DFT results

Au3 Ba1 (space group R-3m) / r²SCAN / NN Au–Au separation 2.81 angstrom / Ba–Au nearest-neighbor distance 3.33 angstrom
NaCaSmBr6 (space group P-31c) / r2SCAN+rVV10 / Sm–Br nearest-neighbor distance 2.85 angstrom / Ca–Br nearest-neighbor distance 2.88 angstrom / Na–Br nearest-neighbor distance 2.98 angstrom
Cr1 F6 K3 (space group Fm-3m) / r2SCAN+U / Cr–F nearest-neighbor distance 1.91 angstrom / K–F nearest-neighbor distance 2.46 angstrom
SrMgPtAg (space group R3m) / r²SCAN / Mg–Pt nearest-neighbor distance 2.67 angstrom / Mg–Ag nearest-neighbor distance 2.77 angstrom / Sr–Pt nearest-neighbor distance 3.18 angstrom
Sr6AuP2N (space group P21/c) / r2SCAN+rVV10 / Sr–N nearest-neighbor distance 2.56 angstrom / Sr–Au nearest-neighbor distance 3.03 angstrom / Sr–P nearest-neighbor distance 3.04 angstrom
Cu3MnO6 (space group P21/c) / r2SCAN+U / Cu–O nearest-neighbor distance 1.83 angstrom / Mn–O nearest-neighbor distance 1.85 angstrom
Ba3 In1 Nd1 S6 (space group R-3c) / r2SCAN+rVV10 / In–S nearest-neighbor distance 2.64 angstrom / Nd–S nearest-neighbor distance 2.84 angstrom / Ba–S nearest-neighbor distance 3.16 angstrom
Br1 Cl1 P1 Y2 (space group P3m1) / r2SCAN+rVV10 / Y–P nearest-neighbor distance 2.75 angstrom / Y–Cl nearest-neighbor distance 2.80 angstrom / Y–Br nearest-neighbor distance 2.92 angstrom